SiO2(101) (α-cristobalite, single SiOH: 4.9 nm⁻²), C atom (in C4H11HfO2; bonded to 2 H, O and C; one of 2 alike) of the adsorbed product of the step O-Hf(OEt)3* → O-HfH(OEt)2* + MeCH=O (earlier: Hf(OEt)4 monomer binds at O-H and loses OEt as EtOH), coverage 0.61 per nm² | r²SCAN+rVV10 (remark: the product may have lower forms) | d(C–H) 1.10 Å | d(C–O) 1.40 Å | d(C–C) 1.52 Å | height above the topmost non-hydrogen atom of the adsorbate-free surface 3.5 Å
clean Ge(100)-p(2×2) with buckled dimers, surface Ge atom (bonded to 3 Ge, and to O of the adsorbate; 0.6 Å below the adsorbate-free surface's top heavy atom; one of 2 alike) beside intact adsorbed O2, coverage 0.78 per nm² | r²SCAN on r²SCAN+rVV10 geometries (remark: at best metastable, as a reacted form is lower) | ground-state QTAIM charge of Ge 0.50 e | QTAIM charge of Ge in the presence of the core hole, including the hole's charge 0.28 e | spread of the Ge 3d5/2 initial-state shifts across like atoms (highest minus lowest) 0.18 eV